Relaxed structures from a DFT study of the reaction Si-H + HBr → Si-Br + H2 of one molecule with one Si-H bond in hydrogenated amorphous silicon carbide (SiC:H) with 42% H (modelled as Si40C44H60)

They can include metastable forms, forms that only their symmetry keeps from distorting, and reference structures, such as a clean host or a free molecule. Many lattices were held, and may come from another functional. Learned potentials proposed many of the starting structures, and made any amorphous part.

A cell of the film with the gas or its products, at a minimum along the reaction's path (1 Br, 44 C, 61 H and 40 Si atoms), relaxed in r2SCAN+rVV10:
146
Lattice="10.943 0.0954 0.0464 0.0958 11.2304 -0.11 0.0471 -0.1086 11.5707" pbc="T T T"
H 4.705 2.101 0.026
Si 9.588 3.16 0.019
H 0.691 7.209 -0.038
H 7.879 10.901 0.004
C 7.851 3.996 0.067
Si 8.329 5.794 0.058
H 7.084 7.93 0.146
H 2.993 1.103 0.192
C 6.815 6.87 0.247
H 5.537 11.053 0.258
Si 3.983 4.349 0.396
H 9.953 9.659 0.358
C 10.748 10.388 0.55
Si 1.468 9.445 0.694
Si 3.003 6.858 0.843
C 1.302 7.599 0.778
H 2.733 3.851 1.042
H 10.539 5.938 1.056
C 4.402 8.067 1.183
C 7.158 1.803 1.518
C 9.532 5.947 1.484
H 10.503 10.927 1.476
H 0.369 3.044 1.731
Si 6.911 3.714 1.694
C 5.306 4.816 1.689
H 0.813 7.327 1.716
H 6.336 1.135 1.773
C 10.215 3.055 1.792
Si 5.758 6.755 1.752
H 9.405 6.927 1.942
H 2.94 5.929 2.008
H 7.81 9.996 1.965
H 2.482 11.054 2.223
H 7.925 1.567 2.275
H 9.98 2.121 2.316
C 2.264 9.987 2.281
H 7.188 9.934 2.376
H 4.826 4.511 2.627
Si 9.526 4.551 2.728
Si 3.764 8.948 2.682
Br 4.175 1.444 2.765
H 10.132 8.545 2.76
H 7.588 7.67 3.036
H 1.539 9.855 3.094
C 7.76 4.261 3.317
C 6.643 7.225 3.393
H 3.214 7.771 3.449
C 10.31 8.204 3.784
H 9.281 0.202 3.86
H 10.454 4.848 3.859
H 10.034 7.154 3.875
H 0.45 8.166 3.919
C 4.895 9.706 3.929
H 7.799 3.364 3.963
H 4.581 5.567 4.023
H 0.109 10.912 4.005
H 1.881 1.464 4.235
H 7.419 0.432 4.381
H 5.411 2.78 4.437
Si 6.978 5.671 4.373
Si 4.993 0.227 4.533
C 10.06 11.054 4.519
Si 6.137 8.538 4.699
C 5.158 5.383 4.94
Si 9.537 9.34 5.026
H 2.639 3.723 5.089
C 6.695 0.646 5.174
H 9.206 5.831 5.265
H 2.38 9.032 5.319
H 6.793 1.702 5.426
H 2.862 6.641 5.406
Si 4.956 3.644 5.52
C 7.705 9.168 5.52
Si 3.782 9.516 5.481
Si 2.384 1.443 5.629
H 9.749 2.324 5.632
C 8.244 5.984 5.776
C 3.727 0.161 5.918
H 0.948 5.793 5.868
C 3.1 3.203 5.959
Si 10.08 0.952 6.109
H 0.251 4.199 6.112
Si 4.174 6.492 6.101
C 4.931 8.186 6.242
H 1.241 10.892 6.176
Si 7.332 10.774 6.523
C 0.956 0.71 6.597
C 0.777 5.017 6.622
Si 8.347 7.755 6.644
C 10.036 8.697 6.731
H 10.975 8.138 6.776
C 6.232 3.691 6.882
Si 7.897 4.592 7.084
H 6.468 2.682 7.232
Si 2.385 4.351 7.333
H 9.97 3.134 7.44
H 0.106 5.415 7.391
C 8.872 0.317 7.463
H 5.21 1.661 7.489
Si 4.438 0.428 7.61
C 3.78 5.585 7.698
C 5.902 10.433 7.828
C 9.069 3.334 8.027
H 1.379 7.152 7.969
Si 5.667 8.527 7.969
H 2.771 9.468 8.078
Si 9.86 10.016 8.113
Si 5.092 4.333 8.23
C 7.396 7.799 8.268
Si 1.303 0.676 8.409
Si 7.678 6.009 8.832
Si 8.633 1.659 8.865
H 0.482 1.778 8.933
H 9.457 3.939 8.855
C 3.159 0.885 8.964
C 1.648 7.339 9.013
C 0.457 10.434 9.04
C 2.113 3.712 9.091
Si 3.366 6.59 9.247
Si 1.833 9.183 9.233
H 1.185 3.181 9.271
Si 3.697 2.729 9.371
Si 8.117 9.19 9.426
C 6.239 4.969 9.532
C 4.793 7.804 9.519
Si 6.486 10.943 9.523
H 0.887 6.856 9.629
H 2.058 4.614 9.71
C 6.996 1.522 9.799
H 9.96 5.418 9.753
C 9.149 6.109 9.989
H 9.564 7.12 9.972
Si 6.504 3.307 10.427
Si 5.53 6.341 10.532
C 9.515 1.456 10.614
Si 3.394 0.065 10.672
Si 10.876 0.226 10.809
H 8.539 8.687 10.754
C 2.661 9.63 10.818
H 10.598 3.973 10.935
C 5.222 10.591 10.854
C 4.738 2.884 10.961
C 3.75 5.801 10.966
Si 4.408 8.9 11.034
H 1.156 0.928 11.067
Si 7.879 1.02 11.429

A cell of the film after the reaction, with the volatile product taken out (1 Br, 44 C, 59 H and 40 Si atoms), relaxed in r2SCAN+rVV10:
144
Lattice="10.943 0.0954 0.0464 0.0958 11.2304 -0.11 0.0471 -0.1086 11.5707" pbc="T T T"
H 4.697 2.101 0.026
Si 9.579 3.154 0.022
H 0.686 7.212 -0.039
C 7.846 3.995 0.069
Si 8.325 5.792 0.058
H 7.081 7.929 0.14
H 7.866 10.89 0.057
H 2.987 1.103 0.191
C 6.811 6.869 0.245
H 5.527 11.054 0.256
Si 3.979 4.351 0.396
H 9.949 9.66 0.359
C 10.746 10.387 0.551
Si 1.465 9.445 0.693
Si 3 6.859 0.842
C 1.298 7.599 0.778
H 2.729 3.853 1.043
H 10.535 5.947 1.058
C 4.398 8.068 1.181
C 7.145 1.805 1.524
C 9.528 5.948 1.485
H 10.499 10.926 1.475
H 0.361 3.029 1.736
Si 6.906 3.717 1.696
C 5.301 4.819 1.689
Si 5.754 6.758 1.749
H 0.809 7.326 1.716
H 6.309 1.147 1.76
C 10.206 3.05 1.796
H 9.393 6.924 1.946
H 2.936 5.931 2.008
H 2.495 11.06 2.2
H 7.896 1.554 2.291
H 9.961 2.12 2.322
C 2.266 9.996 2.274
H 4.82 4.515 2.627
Si 9.524 4.551 2.727
Si 3.762 8.953 2.679
Br 4.164 1.454 2.771
H 10.134 8.551 2.759
H 7.584 7.689 3.026
H 1.545 9.884 3.093
C 7.758 4.266 3.317
C 6.642 7.236 3.386
H 3.206 7.778 3.446
C 10.315 8.209 3.782
H 9.281 0.203 3.859
H 10.454 4.849 3.857
H 10.05 7.157 3.871
H 0.455 8.183 3.916
C 4.892 9.71 3.926
H 7.795 3.371 3.965
H 4.58 5.572 4.021
H 11.051 11.008 4.054
H 1.876 1.468 4.236
H 7.414 0.428 4.38
H 5.412 2.783 4.436
Si 6.979 5.679 4.369
Si 4.989 0.23 4.53
C 10.058 11.055 4.52
Si 6.134 8.546 4.693
C 5.159 5.388 4.937
Si 9.537 9.34 5.027
H 2.636 3.726 5.088
C 6.691 0.647 5.173
H 9.205 5.833 5.267
H 2.378 9.038 5.314
H 6.791 1.704 5.422
H 2.86 6.642 5.403
Si 4.956 3.649 5.517
C 7.703 9.17 5.517
Si 3.781 9.519 5.479
Si 2.382 1.445 5.629
H 9.746 2.326 5.633
C 8.242 5.986 5.775
C 3.725 0.164 5.917
H 0.944 5.793 5.867
C 3.098 3.206 5.957
Si 10.076 0.953 6.109
H 0.248 4.198 6.112
Si 4.172 6.495 6.099
C 4.929 8.189 6.239
H 1.239 10.893 6.174
Si 7.329 10.776 6.523
C 0.953 0.711 6.596
C 0.773 5.016 6.621
Si 8.344 7.756 6.643
C 10.033 8.698 6.732
H 10.972 8.138 6.778
C 6.228 3.693 6.881
Si 7.893 4.593 7.085
H 6.464 2.684 7.23
Si 2.382 4.353 7.331
H 9.959 3.126 7.438
H 0.102 5.414 7.39
C 8.868 0.319 7.463
H 5.21 1.662 7.49
Si 4.435 0.429 7.609
C 3.777 5.587 7.696
C 5.9 10.433 7.828
C 9.061 3.332 8.03
H 1.368 7.147 7.972
Si 5.664 8.528 7.967
H 2.766 9.468 8.075
Si 9.856 10.017 8.113
Si 5.089 4.333 8.23
C 7.393 7.8 8.267
Si 1.299 0.678 8.408
Si 7.675 6.009 8.832
Si 8.627 1.656 8.871
H 0.475 1.78 8.93
H 9.458 3.938 8.853
C 3.155 0.887 8.963
C 1.643 7.338 9.014
C 0.453 10.434 9.039
C 2.11 3.714 9.09
Si 3.363 6.591 9.245
Si 1.828 9.182 9.231
H 1.18 3.184 9.271
Si 3.692 2.73 9.37
Si 8.114 9.19 9.426
C 6.236 4.967 9.532
C 4.79 7.805 9.517
Si 6.48 10.942 9.524
H 0.886 6.857 9.637
H 2.057 4.616 9.709
C 6.991 1.516 9.808
H 9.956 5.415 9.755
C 9.146 6.107 9.99
H 9.562 7.117 9.972
Si 6.499 3.305 10.43
Si 5.526 6.341 10.53
C 9.505 1.447 10.62
Si 3.387 0.064 10.67
Si 10.872 0.224 10.81
H 8.538 8.683 10.751
C 2.655 9.629 10.816
H 10.592 3.963 10.936
C 5.215 10.591 10.851
C 4.732 2.885 10.961
C 3.746 5.803 10.964
Si 4.402 8.9 11.032
H 1.15 0.93 11.063
Si 7.872 1.007 11.443
